Si(001) 2x1 (rest of the surface covered with Cl), reaction Si2Cl6(g) → Si2Cl5* + Cl* (dissociative adsorption) at the two atoms of one dimer (bare Si and bare Si), simulation cell of area 2.36 nm² by transition-state theory on rev-vdW-DF2//r²SCAN+rVV10 (remark: r2SCAN+rVV10 missed its lab check on barriers) → log10 of the rate of crossing the barrier in s⁻¹ (from the gas at 1 Torr, per free site, 400 °C) 1.0, log10 of the rate of crossing the barrier in s⁻¹ (from the gas at 1 Torr, per free site, 600 °C) 0.9, log10 of the rate of crossing the barrier in s⁻¹ (from the gas at 1 Torr, per free site, 800 °C) 0.8, log10 of the rate of crossing the barrier in s⁻¹ (from the gas at 1 Torr, per free site, 1000 °C) 0.8, log10 of the rate constant of crossing the barrier in s⁻¹ (from the adsorbed state, 400 °C) 8.4, log10 of the rate constant of crossing the barrier in s⁻¹ (from the adsorbed state, 600 °C) 9.3
low-cristobalite SiO2(101) carrying 4.9 single (Q³) SiOH groups per 100 Å², reaction O-Zr(MeCp)2(OMe)* + H2O → O-Zr(MeCp)2(OH)* + MeOH (co-reactant's ligand exchange; following O-H* + Zr(MeCp)2Me(OMe) → O-Zr(MeCp)2(OMe)* + CH4; the grafted Zr is bonded to one O of the surface), simulation cell of area 1.63 nm² by transition-state theory on HSE06-D3(BJ)//r²SCAN+rVV10 (remark: r2SCAN+rVV10 missed its lab check on barriers; a higher saddle may lie on the way) → log10 of the rate of crossing the barrier in s⁻¹ (from the gas at 1 Torr, per free site, 100 °C) -3.4, log10 of the rate of crossing the barrier in s⁻¹ (from the gas at 1 Torr, per free site, 200 °C) -2.3, log10 of the rate of crossing the barrier in s⁻¹ (from the gas at 1 Torr, per free site, 300 °C) -1.7, log10 of the rate of crossing the barrier in s⁻¹ (from the gas at 1 Torr, per free site, 400 °C) -1.1, log10 of the rate constant of crossing the barrier in s⁻¹ (from the adsorbed state, 100 °C) 1.4, log10 of the rate constant of crossing the barrier in s⁻¹ (from the adsorbed state, 200 °C) 3.6
Cl-covered Ge(001)-2×1, reaction GeCl2(g) + Cl* → GeCl3* (insertion in a surface bond) at a surface Ge atom, 2.56 nm² cell by transition-state theory on HSE06-D3(BJ)//r²SCAN+rVV10 (remark: not checked against measurements) → log10 of the rate of crossing the barrier in s⁻¹ (from the gas at 1 Torr, per free site, 300 °C) -0.7, log10 of the rate of crossing the barrier in s⁻¹ (from the gas at 1 Torr, per free site, 400 °C) -0.5, log10 of the rate of crossing the barrier in s⁻¹ (from the gas at 1 Torr, per free site, 500 °C) -0.2, log10 of the rate constant of crossing the barrier in s⁻¹ (from the adsorbed state, 300 °C) 7.0, log10 of the rate constant of crossing the barrier in s⁻¹ (from the adsorbed state, 400 °C) 7.7, log10 of the rate constant of crossing the barrier in s⁻¹ (from the adsorbed state, 500 °C) 8.3
beta-Si3N4 (0001) surface, 6.0 NH2/nm² + 6.0 NH/nm², reaction N-Zr(NEtMe)3* + NH3 → N-Zr(NH2)(NEtMe)2* + HNEtMe (co-reactant's ligand exchange; following N-H* + Zr(NEtMe)4 → N-Zr(NEtMe)3* + HNEtMe; the grafted Zr is bonded to one NH and one NH2 of the surface), surface supercell of 1.50 nm² by transition-state theory on r²SCAN+rVV10 (remark: this method missed its lab check on barriers) → log10 of the rate of crossing the barrier in s⁻¹ (from the gas at 1 Torr, per free site, 100 °C) 0.0, log10 of the rate of crossing the barrier in s⁻¹ (from the gas at 1 Torr, per free site, 200 °C) 0.5, log10 of the rate of crossing the barrier in s⁻¹ (from the gas at 1 Torr, per free site, 300 °C) 0.9, log10 of the rate of crossing the barrier in s⁻¹ (from the gas at 1 Torr, per free site, 400 °C) 1.2, log10 of the rate constant of crossing the barrier in s⁻¹ (from the adsorbed state, 100 °C) 2.1, log10 of the rate constant of crossing the barrier in s⁻¹ (from the adsorbed state, 200 °C) 4.4